r²SCAN run on calcium metasilicate-walstromite, (001) facet, 2 O termination above O finished: theoretical surface band gap = 5.37 eV
r²SCAN run on tetragonal Sc5SiTe4 (No. 87), (100) facet, ScTe termination above ScSi and, on the other side, Te termination above Sc finished: mean surface excess energy per unit area = 0.65 J m⁻², tensile surface stress averaged over both faces and all in-plane directions = 1.1 N/m
r²SCAN run on tetragonal yttrium palladium borocarbide (No. 139), (101) facet, a half-occupied layer of Y termination above Pd finished: outward displacement of the outermost Y atoms relative to the slab centre = -0.42 angstrom
r²SCAN run on Zn1.25Mg0.75PN3 (No. 36), disordered solid solution finished: alloy mixing energy E_mix = 1.2 meV/atom, interaction parameter Ω = 0.016 eV per shared site, theoretical density = 4.52 g/cm3, relative excess volume V^E/V_Vegard = 0.1 %
r²SCAN+rVV10 with HSE06 band edges run on orthorhombic hafnium trisulfide (No. 63), N substitutional on S (NS), site 8g at 0.2 0.91 0.25 finished: emission bandwidth at room temperature for hole capture by a center of charge -1 = 0.40 eV
HSE run on cubic boron nitride (No. 216), vacancy–S complex (VN–SN) (remark: S_N–v_N(-2) can rearrange into a lower defect; S_N–v_N(-2) has rearranged away from the named sites; S_N–v_N can rearrange into a lower defect; v_N can rearrange into a lower defect) finished: association energy for S_N (q = +1) + V_N (q = -1) + 2 e⁻ -> (S_N-V_N) (q = -2) (positive = bound) = 3.75 eV
HSE run on low quartz (silica), vacancy–S complex (VO–SO) (remark: S_O–v_O(-2) has rearranged away from the named sites; the host may rearrange around S_O–v_O(-2)) finished: double acceptor level (2-/-) above Ev = 7.71 eV, double acceptor level (2-/-) below Ec = 0.08 eV
HSE run on Mg3HgS4 (Pmn21), (110) surface, ending in HgS over MgS, from the bulk band edges finished: E_vac − E_CBM = 3.76 eV
r²SCAN with HSE06 band edges run on monoclinic Sr2TaN3 (No. 15), N vacancy (VN), site 8f at 0.17 0.34 0.37 (remark: further charges may be stable) finished: unpaired electron number in the q = +2 state = 1, unpaired electron number in the q = +1 state = 0.00, unpaired electron number in the q = 0 state = 1, unpaired electron number in the q = -1 state = 0.00
r²SCAN+rVV10 with HSE06 band edges run on orthorhombic InGaAlSb3 (No. 44), Si substitutional on Al (SiAl), in the growth that favours it most finished: formation energy (EF = Eg/2) = 0.82 eV
r²SCAN run on hexagonal CsK2 (No. 194), (0001) facet, a half-occupied layer of K termination above Cs finished: outward displacement of the outermost K atoms relative to the slab centre = -0.14 angstrom
DD-RSH-CAM run on monoclinic C20H4F10O6 (No. 14), H vacancy (VH), site 4e at 0.15 0.67 0.42 finished: donor level (0/+) above Ev = 1.74 eV, donor level (0/+) below Ec = 5.22 eV, acceptor level (-/0) above Ev = 5.42 eV, acceptor level (-/0) below Ec = 1.54 eV